r2SCAN+rVV10 run on P4/mbm Nb3Si2(110) on an I4/m barium calcium tungstate (112) substrate finished: closest atomic contact across the interface = 1.74 Å, interfacial dipole energy = 1.57 eV
r2SCAN+rVV10 run on Cmcm zirconium digermanide (010) on a P6/mmm NdGa2(10-12) substrate finished: closest atomic contact across the interface = 2.61 Å
r2SCAN+rVV10 with HSE06 band edges run on R3m potassium nitrate (11-20)/P63/mmc molybdenum disulfide (0001) heterostructure finished: VBO (film − the substrate) = -1.96 eV, CBO (film − the substrate) = 1.65 eV
r2SCAN+rVV10 run on P213 cobalt monosilicide (110) on a Fm-3m sodium sulfide (110) substrate finished: closest atomic contact across the interface = 2.21 Å, interfacial dipole energy = 2.59 eV
r2SCAN+rVV10 run on P-31m Ta2N(10-10) on F-43m ZnS(110) finished: closest atomic contact across the interface = 2.06 Å, interfacial dipole energy = -0.0997 eV
r²SCAN run on Cd3Ru on amorphous ZrO2 (remark: a learned potential made the glass; this method failed a lab check: effective work function on HfO₂) finished: effective work function = 3.83 eV
r2SCAN+rVV10 with HSE06 band edges run on P4mm lead titanate (100)/R-3m strontium cyanamide (01-12) heterostructure finished: VBO (film − the substrate) = -0.106 eV, CBO (film − the substrate) = -1.66 eV
r2SCAN+rVV10 run on R-3m RbPrSe2(10-14) on a Pnma dicalcium silicide (100) substrate finished: work of separation per unit area = 0.917 J/m², closest atomic contact across the interface = 2.76 Å, interfacial dipole energy = 0.293 eV
r2SCAN+rVV10 run on I41/amd Zr9S2(001) on a Fm-3m titanium carbide (100) substrate finished: work of separation per unit area = 3.15 J/m², closest atomic contact across the interface = 2.18 Å, interfacial contact potential = -0.970 eV
r2SCAN+rVV10 run on Pbam Bi2Al4O9(010) on a Fd-3m silicon(100) substrate, fit 2 finished: work of separation per unit area = 1.31 J/m², closest atomic contact across the interface = 1.62 Å, interfacial dipole energy = -1.45 eV
r2SCAN+rVV10 run on I4/mcm pentamolybdenum trisilicide (100) on a R-3 nickel titanate (10-11) substrate (remark: this method failed a lab check: work of separation) finished: work of separation per unit area = 3.04 J/m²
HSE06 with r2SCAN's spin-orbit shift run on MgI2 on GeS finished: calculated band gap Eg of the bottom layer = 2.38 eV, calculated band gap Eg of the top layer = 4.25 eV